{"formula": "rhombohedral CdGeSe3", "sg": "R3m, rhombohedral", "xc": "rVV10", "mean density of states in a window of roughly ±0.2 eV centred on E_F [states/eV per atom]": 0.652}
{"formula": "tetragonal CoNiGeSi", "sg": "P4mm, tetragonal", "case": "(110) surface, 8.9 Å film", "xc": "optB88-vdW", "mean density of states in a window of roughly ±0.2 eV centred on E_F [states/eV per atom]": 0.587}
{"formula": "NaTl-type LiZn", "case": "(111) surface, 14.2 Å film", "xc": "revPBE", "remark": "doubtful: the k-mesh, or the interpolation on it, may be too coarse", "mean density of states in a window of roughly ±0.2 eV centred on E_F [states/eV per atom]": 0.331}
{"formula": "monoclinic Ti3CrCN3", "sg": "Cm, monoclinic", "xc": "r²SCAN", "mean density of states in a window of roughly ±0.2 eV centred on E_F [states/eV per atom]": 0.263, "spin polarization around the Fermi energy [%]": -47.19, "maximum spin magnetic moment on a single atom [Bohr magnetons]": 1.965}
{"formula": "rhombohedral PbGeCTe", "sg": "R3m, rhombohedral", "case": "nanosheet, 2 layers", "xc": "LDA", "mean density of states in a window of roughly ±0.2 eV centred on E_F [states/eV per atom]": 0.240}
{"formula": "TaNbC", "case": "(11-20) film, about 9 Å thick, with Hf for the outermost Ta", "xc": "r²SCAN", "mean density of states in a window of roughly ±0.2 eV centred on E_F [states/eV per atom]": 0.493}
{"formula": "orthorhombic NiSi (nickel monosilicide)", "sg": "Pmmn, orthorhombic", "case": "(001) surface, 14.0 Å film", "xc": "GGA-PBEsol", "mean density of states in a window of roughly ±0.2 eV centred on E_F [states/eV per atom]": 0.409}
{"formula": "δ-titanium nitride", "case": "(001) surface, 6.3 Å film", "xc": "r²SCAN", "mean density of states in a window of roughly ±0.2 eV centred on E_F [states/eV per atom]": 0.379}